β-Si3N4(0001) with 6.0 NH2/nm² and 6.0 NH/nm², band of the symmetric N-H stretch of weakly hydrogen-bonded NH2 bonded to Si (6 modes per cell) at the reacting site before the step N-H* + HfBr4 → N-HfBr3* + HBr, cell covering 1.5 square nanometres by rev-vdW-DF2 → average length of the stretching bonds 1.021 Å
one F atom replacing one O atom in amorphous In-Ga oxide (In:Ga atomic ratio 3:1), n-type limit (EF at the CBM), chemical potentials set by ½F2 and ½O2, original first shell of the O site: Ga at 1.85 Å, In at 2.17, 2.31 and 2.32 Å by HSE06 (relaxed in HSE06) (remark: a learned potential made the glass; not checked against measurements; one site in one model) → defect formation energy E^f[X^q] for q = +1 -0.76 eV
InGaZnO4 [P2/m], Al on Ga's site next to interstitial O, with its cations ordered, net spin 1 μB at charge -1 and 0 μB at charge -2, in a metastable form at charge -2 by HISS (remark: one charge is never the lowest (negative U); the pair isn't bound at some charges; one vibration describes it poorly; such barriers missed their lab check, and real ones can be far lower) → classical barrier for electron capture at charge state -1 (configuration-coordinate diagram) 0.19 eV, non-radiative electron-capture barrier by Marcus theory, starting from charge state -1 0.07 eV, hole capture barrier from Marcus theory (initial charge state -2) 0.16 eV
amorphous In-Ga-Zn-O (In:Ga:Zn = 2:1:3), O atom (bonded to 2 In and 1 Zn at 1.94 to 2.15 Å), no defects, quench #3 by LAK on r2SCAN geometries (remark: such values missed their lab check; a learned potential made the glass; the sign means little, as η is near 1) → ¹⁷O NMR quadrupolar coupling parameter C_Q 2.30 MHz